First-principles data

CoNb3 (Pm-3n) by r2SCAN+rVV10 → DOS near E_F (about ±0.4 eV) 0.930 states/eV per atom
Nb2Sr3O7 (I4/mmm), substitutional Ta on the Nb site, 1 out of 4 by DFT (PBEsol) → DOS near E_F (about ±0.4 eV) 0.229 states/eV per atom
Ti2Mo3S5Se5 (Cm) by r2SCAN+rVV10 → DOS near E_F (about ±0.4 eV) 0.368 states/eV per atom
Co4NbSc (F-43m) by r2SCAN+rVV10 → DOS near E_F (about ±0.4 eV) 1.200 states/eV per atom
Ni12Pd2PtFe (Pmm2) by optPBE-vdW → DOS near E_F (about ±0.4 eV) 1.456 states/eV per atom, DOS spin polarization near E_F -60.13 %, maximum local spin moment 2.845 Bohr magnetons
Fe7Rh (R-3m), neutral Fe vacancy (next to 13 Fe and 1 Rh), 32-atom cell by r2SCAN meta-GGA → DOS near E_F (about ±0.4 eV) 0.642 states/eV per atom, DOS spin polarization near E_F -53.29 %, cell spin magnetic moment 78.46 Bohr magnetons, maximum local spin moment 3.044 Bohr magnetons
Sc8HfGe3N3 (Cm), pair in the far arrangement by BEEF-vdW → DOS near E_F (about ±0.4 eV) 0.667 states/eV per atom
AgPt3Ca2Ge4 (P-4m2), neutral Pt monovacancy (5-fold site), 30-atom supercell by DFT (PBEsol) → DOS near E_F (about ±0.4 eV) 0.459 states/eV per atom
In2Cu4TiMg (P4/mmm), substitutional Sc on the Ti site, 1 out of 4 by HSE06 hybrid DFT → DOS near E_F (about ±0.4 eV) 0.270 states/eV per atom
PtPd7Ge4Si4 (Fmm2), middle dopant–dopant configuration by HSE06 hybrid DFT → DOS near E_F (about ±0.4 eV) 0.210 states/eV per atom
C14 Co2Nb (P63/mmc), substitutional Fe on the Co site (site 1 of 2), 1 out of 24 by DFT (PBEsol) → DOS near E_F (about ±0.4 eV) 1.445 states/eV per atom, DOS spin polarization near E_F -4.38 %, cell spin magnetic moment 8.311 Bohr magnetons, maximum local spin moment 1.411 Bohr magnetons
CuLa4O7 (C2/m), substitutional Hf on the La site (8-fold site), 1 out of 12 by r2SCAN meta-GGA → DOS near E_F (about ±0.4 eV) 0.095 states/eV per atom
TaMoCo4Pt2 (Amm2), neutral Ta-on-Pt antisite (site 1 of 2), 32-atom cell by DFT (PBEsol) → DOS near E_F (about ±0.4 eV) 0.878 states/eV per atom, DOS spin polarization near E_F -0.73 %, cell spin magnetic moment 1.639 Bohr magnetons, maximum local spin moment 0.526 Bohr magnetons
Ni5AsSe2 (Fmmm) by GAM → DOS near E_F (about ±0.4 eV) 0.737 states/eV per atom
PtCoSe4, substitutional Ga on the Co site in a sheet, 1 out of 6 by HSE06 hybrid DFT → DOS near E_F (about ±0.4 eV) 0.359 states/eV per atom
Al5W (P6322), substitutional Ru on the W site, 1 out of 6 by r2SCAN+rVV10 → DOS near E_F (about ±0.4 eV) 0.211 states/eV per atom